{"compound": "clean Si-Co-Si trilayer-terminated CoSi₂(111)", "system": "surface Si atom (bonded to 3 Co and Si, and to Si of the adsorbate; level with the adsorbate-free surface's top heavy atom) beside intact adsorbed SiCl2, 0.91 nm⁻² coverage", "method": "r2SCAN+rVV10", "shortest bond length Si-Co [Å]": 2.24, "longest bond length Si-Co [Å]": 2.38, "bond length Si-Si [Å]": 2.57, "bond length Si-Si (to the adsorbate) [Å]": 2.39}